r²SCAN predicts that a (110)-oriented surface of NiCoCr$_3$SiC in F-43m has a surface energy of 2.5 J/m^2.
r²SCAN gives a (101)-oriented surface of Au$_3$CuCs$_4$Ge$_4$S$_{16}$ in Cmmm a surface energy of 0.3 J/m^2.